SrMnTeO6 (P312), (11-20) surface, 5.1 Å film
functional: HSE06
average nearest-neighbor distance: 1.860 Å
slab thickness between the outermost nuclei: 4.685 Å
shortest interatomic contact: 1.644 Å